First-principles data

## SnBr<sub>2</sub> in P-3m1
r2SCAN meta-GGA results
ρ: 4.29 g/cm³
E<sub>compound</sub> − E<sub>competing</sub> phases: 39 meV per atom
atomization energy per atom: 2.77 eV atom⁻¹
observed: SnBr2 (Pnma): density 4.92 g/cm³, cohesive energy 193 kcal/mol (298 K)

## Mo2Re2CN in P-6m2
r2SCAN, with independent particles results
film extinction coefficient at 365 nm: 2.97
thin-film refractive index (n) at λ = 365 nm: 4.23

## Y<sub>2</sub>AlTeSeBr<sub>5</sub> in C2
Meep, on r2SCAN with the gap of HSE06 results
wire-grid polarizer extinction ratio at 193 nm: 41.0 dB
TM transmittance of the wire-grid polarizer at 193 nm: 29 %

## Pt<sub>2</sub>TiO<sub>6</sub> in Pbcn, (210) slab
r2SCAN+U results
remark: may be polar
surface energy σ: 1.68 J m-2

## CaAs<sub>2</sub>O<sub>6</sub> in P-31m, (2-1-12) slab
r2SCAN+rVV10 results
surface energy σ: 1.15 J m-2

## CdZnSiSe4 in I-4
r2SCAN meta-GGA results
ρ: 4.97 g/cm³
E<sub>compound</sub> − E<sub>competing</sub> phases: 12 meV per atom
atomization energy per atom: 3.15 eV atom⁻¹

## orthorhombic Zr<sub>3</sub>N<sub>4</sub>
r2SCAN meta-GGA results
enthalpy of formation: -1.81 eV atom⁻¹

## Ni<sub>2</sub>Nb<sub>3</sub>SbO<sub>12</sub> in Cmm2
r2SCAN+U results
net spin moment: 0.00 μ_B/atom